Q: What does transition-state theory on rev-vdW-DF2//r2SCAN+rVV10 give for bis(cyclopentadienyl)ruthenium adsorbed on non-crystalline Si$_{3}$N$_{4}$ with areal densities of 4.3 F and 4.3 NH per square nanometre (1.16 nm² cell) (remark: not checked against measurements; one patch of a glass that a learned potential made; the slab has a lower form)?
A: The Arrhenius E$_{a}$ for molecular desorption at 250 °C is 0.47 eV, the log10 of the rate constant for non-dissociative desorption in s⁻¹ at 150 °C is 10.8, the log10 of the rate constant for non-dissociative desorption in s⁻¹ at 250 °C is 11.9, the log10 of the rate constant for non-dissociative desorption in s⁻¹ at 350 °C is 12.6 and the log10 of the rate constant for non-dissociative desorption in s⁻¹ at 450 °C is 13.1.

Task: estimate the optB88-vdW//r2SCAN+rVV10 result for the reaction Mo(CO)6 → MoC6O6* (in which its C bonds to the surface's O) on amorphous HfO$_{2}$ with no terminating surface groups (1.19 nm² cell) (remark: r2SCAN+rVV10 missed its lab check on barriers; one patch of a glass that a learned potential made).
Answer: transition-state energy relative to the adsorbed state 0.49 eV and ΔE‡ relative to the separated reactants -0.59 eV

Q: What does r2SCAN+rVV10 give for the reaction Ru(EtCp)2 → Ru(EtCp)* + EtCp* (Ru(EtCp)2 = bis(ethylcyclopentadienyl)ruthenium) at a full inhibitor layer of 1,3-diisopropylimidazol-2-ylidene (bound by IiPr → IiPr*; 1.3 per nm²), less one molecule per cell, on clean (111) facet of Cu (1.48 nm² cell)?
A: The reacting Ru-C distance at the transition state, shortest of 5 is 2.22 angstrom, the longest reacting Ru–C bond distance in the transition-state structure, of 5 is 3.11 angstrom, the interatomic distance between the reacting ruthenium and copper atoms at the transition state is 2.55 angstrom and the interatomic distance between the reacting carbon and copper atoms at the transition state is 2.34 angstrom.

Q: What does HSE06-D3(BJ)//r2SCAN+rVV10 give for Co(CO)3(NO) adsorbed on a full inhibitor layer of (dimethylamino)trimethylsilane (bound by SiMe3(NMe2) + H* → SiC3H9* + C2H7N; 2.8 per nm²), less one molecule per cell, on amorphous SiO2 with 4.1 OH per nm² (1.45 nm² cell) (remark: not checked against measurements; its electronic state is in doubt; one patch of a glass that a learned potential made; the slab has a lower form)?
A: The energy change on adsorption of the intact molecule (negative if bound) is -0.55 eV.

Q: What does optB88-vdW//r2SCAN+rVV10 give for the reaction MoCl5 → MoCl4* + Cl* at a full inhibitor layer of butanal (bound by butanal → C4H7O* + ½ H2; 6.1 per nm²) on clean (0001) facet of Co (1.47 nm² cell) (remark: not checked against measurements; an unconfirmed saddle; the adsorbed precursor is ionized, so this holds only at about one per cell; the inhibitors move aside, over an unknown barrier)?
A: The transition-state energy relative to the adsorbed state is 2.28 eV.

Q: What does transition-state theory on r2SCAN+rVV10 give for the reaction HfCl4 → HfCl3* + Cl* at a full inhibitor layer of 3-hexyne (bound by hexyne + H* → C6H11*; 2.8 per nm²) on wurtzite-structure (B4) CoO(0001) with 5.7 bridging OH per nm², standing in for the native oxide of cobalt (1.40 nm² cell, gas at 10 Pa) (remark: not checked against measurements; from a constrained structure, not a true saddle; the top may be a constrained point on the way into the layer; the top of the way in, as none of the reaction's own was located; with estimated vibrations)?
A: The log10 of the pre-exponential factor for the reaction from the adsorbed state in s⁻¹ at 250 °C is 12.1 and the log10(k/s⁻¹) from the adsorbed state at 250 °C is 6.3.

Q: What does transition-state theory on r2SCAN+rVV10 give for the reaction O-H* + HfCl4 → O-HfCl3* + HCl at a full inhibitor layer of bis(dimethylamino)dimethylsilane (bound by SiMe2(NMe2)2 + H* → SiC4H12N* + C2H7N; 2.0 per nm²) on OH-terminated a-MoO$_{3}$ (4.1 OH/nm²) as a model for molybdenum native oxide (1.46 nm² cell, gas at 10 Pa) (remark: not checked against measurements; from a constrained structure, not a true saddle; one patch of a glass that a learned potential made; the products lie above the transition state; the top may be a constrained point on the way into the layer; with estimated vibrations)?
A: The Arrhenius activation energy E$_{a}$ with the adsorbed state as initial state, T = 250 °C is 0.41 eV, the log10 of the pre-exponential factor for the reaction from the adsorbed state in s⁻¹ at 250 °C is 13.1, the log10(k/s⁻¹) from the adsorbed state at 250 °C is 9.2 and the log10 of the reaction probability per surface collision at 250 °C is -0.8.

Q: What does rev-vdW-DF2//r2SCAN+rVV10 give for HfCl4 adsorbed on a full inhibitor layer of acetic acid (bound by AcOH + OH* → C2H3O2* + H2O; 5.6 per nm²) on Cu$_{2}$O(100) with 5.6 bridging OH/nm² (model of native copper oxide) (1.43 nm² cell) (remark: not checked against measurements)?
A: The energy change on adsorption of the intact molecule (negative if bound) is -1.35 eV.

Task: estimate the transition-state theory on optB88-vdW//r2SCAN+rVV10 result for the reaction Ru(tmm)(CO)3 → Ru(tmm)(CO)2* + CO* (Ru(tmm)(CO)3 = tricarbonyl(trimethylenemethane)ruthenium) at a full inhibitor layer of 1-octanethiol (bound by OctSH → C8H17S* + ½ H2; 5.6 per nm²), less one molecule per cell, on pristine (100) surface of TiN (1.78 nm² cell, gas at 10 Pa) (remark: not checked against measurements; a higher saddle may lie on the way; from a constrained structure, not a true saddle; its electronic state is in doubt; the product can fall back, so it assumes a further step that takes 1 s; the reference layer relaxed to a lower form; with estimated vibrations).
Answer: base-10 logarithm of the per-site net rate in s⁻¹ at 150 °C, assuming no competing reactions -30.5, base-10 logarithm of the per-site net rate in s⁻¹ at 250 °C, assuming no competing reactions -27.3 and base-10 logarithm of the per-site net rate in s⁻¹ at 350 °C, assuming no competing reactions -25.1

Q: What does transition-state theory on r2SCAN+rVV10 give for the reaction ZrCp(NMe2)3 → C11H22N3Zr* + H* (by C-H scission; ZrCp(NMe2)3 = (cyclopentadienyl)tris(dimethylamido)zirconium) at a full inhibitor layer of butanethiol (bound by BuSH → C4H9S* + ½ H2; 6.1 per nm²) on clean (110) facet of W (1.48 nm² cell, gas at 10 Pa) (remark: not checked against measurements; from a constrained structure, not a true saddle; the final products' energy is unknown; with estimated vibrations)?
A: The base-10 logarithm of the per-site net rate in s⁻¹ at 150 °C, assuming no competing reactions is -86.5, the base-10 logarithm of the per-site net rate in s⁻¹ at 250 °C, assuming no competing reactions is -71.3 and the base-10 logarithm of the per-site net rate in s⁻¹ at 350 °C, assuming no competing reactions is -61.0.

Q: What does transition-state theory on rev-vdW-DF2//r2SCAN+rVV10 give for H2 adsorbed on hydroxylated monoclinic ZrO2(-111), with 4.5 bridging OH per nm², carrying the product of Ru(dmbd)(CO)3 → Ru(dmbd)(CO)2* + CO (1.33 nm² cell, gas at 10 Pa) (remark: not checked against measurements)?
A: The log10 of the equilibrium fractional coverage by the intact molecule at 250 °C, ignoring reactions is -8.2.

Task: estimate the transition-state theory on optB88-vdW//r2SCAN+rVV10 result for tricarbonyl(trimethylenemethane)ruthenium adsorbed on a full inhibitor layer of (dimethylamino)trimethylsilane (bound by SiMe3(NMe2) → SiC3H9* + C2H6N*; 1.1 per nm²), less one molecule per cell, on 0.25 ML O(hcp)/Ru(0001) in the (2×2) phase (1.76 nm² cell, gas at 10 Pa) (remark: not checked against measurements; with estimated vibrations).
Answer: log10 of the equilibrium fractional coverage by the intact molecule at 250 °C, ignoring reactions 0.0

Q: What does rev-vdW-DF2//r2SCAN+rVV10 give for the reaction Ru(EtCp)2 → C14H17Ru* + H* (by C-H scission, on the surface's metal atoms; Ru(EtCp)2 = bis(ethylcyclopentadienyl)ruthenium) at a full inhibitor layer of butanethiol (bound by BuSH → C4H9S* + ½ H2; 5.0 per nm²), less one molecule per cell, on Mo(110), with half a layer of O in threefold hollows (2×1) (1.82 nm² cell) (remark: not checked against measurements; an unconfirmed saddle; the reference layer relaxed to a lower form)?
A: The ΔE‡ relative to the separated reactants is 1.71 eV, the transition-state energy relative to the adsorbed state is 2.28 eV and the ΔE$_{TS}$, inhibited minus uninhibited surface, each at its best site is 1.93 eV.

Q: What does r2SCAN+rVV10 give for RuO4 adsorbed on H/Si(110) (1 H on each first-layer Si) (1.25 nm² cell) (remark: not checked against measurements; a lower, reacted state exists; an electron probably moves on adsorption)?
A: The energy change on adsorption of the intact molecule (negative if bound) is -0.35 eV.

Q: What does HSE06-D3(BJ)//r2SCAN+rVV10 give for MoCl5 adsorbed on a full inhibitor layer of aniline (bound by aniline + OH* → C6H6N* + H2O; 4.9 per nm²), less one molecule per cell, on hydroxylated wurtzite ZnO(0001) (5.6 bridging OH/nm²) (1.44 nm² cell) (remark: not checked against measurements; its electronic state is in doubt; the adsorbed precursor is ionized, so this holds only at about one per cell; the polar slab has an unscreened field)?
A: The energy change on adsorption of the intact molecule (negative if bound) is -1.02 eV.

Q: What does transition-state theory on r2SCAN+rVV10 give for the reaction Hf(NMe2)4 → HfC6H18N3* + C2H5N* + H* (in which further bonds part too; Hf(NMe2)4 = tetrakis(dimethylamido)hafnium) on clean (110) facet of Ta (1.23 nm² cell, gas at 10 Pa) (remark: this method missed its lab check on sticking probabilities; crowded by its periodic images; other bonds change too; with estimated vibrations)?
A: The base-10 logarithm of the per-site net rate in s⁻¹ at 150 °C, assuming no competing reactions is 4.1, the base-10 logarithm of the per-site net rate in s⁻¹ at 250 °C, assuming no competing reactions is 4.1, the base-10 logarithm of the per-site net rate in s⁻¹ at 350 °C, assuming no competing reactions is 4.0 and the base-10 logarithm of the per-site net rate in s⁻¹ at 450 °C, assuming no competing reactions is 4.0.